InAlW$_2$Se$_8$ (Cm) was studied in DFT (r2SCAN) (remark: doubtful: two programs disagree under PBEsol), where its refractive index at 589 nm equals 2.838.
Pb$_3$InPt$_4$La$_2$ (P$\bar{4}$m2) was studied in MS2, where its refractive index at 589 nm equals 2.224, its refractive index at 193 nm equals 1.583 and its extinction coefficient at 193 nm equals 2.100.
GaFe$_4$Ti$_3$ (P4/mmm) was studied in DFT (PBEsol) (remark: doubtful: two programs disagree under PBEsol), where its refractive index at 589 nm equals 4.721, its extinction coefficient at 589 nm equals 3.957 and its extinction coefficient at 193 nm equals 2.377.
Sn$_8$Pt$_3$Pd (Pm$\bar{3}$m) was studied in TM (remark: doubtful), where its refractive index at 589 nm equals 2.852 and its refractive index at 193 nm equals 0.931.